PBEsol ΔSCF on r2SCAN geometries predicts that the Ta–vacancy complex (Ta_Zr–Va_O) in m-ZrO2 (charge -1, on the O site with 4 Zr at 2.15 to 2.27 Å, atom: Ta with 6 O at 2.01 to 2.22 Å, part of the defect) (remark: such values missed their lab check, which had only other elements; the frozen core may make Ta's shifts 10 to 20% too large; less sure, as charge may have moved towards the hole) has a core-level Ta 4f binding-energy shift (relative to Ta on Zr's site at charge +1) of -2.69 eV.